r2SCAN gives the dibismuth tetroxide (20-1) surface in C2/c (a half layer of Bi termination above 2 O) a surface energy of 0.6 J/m2.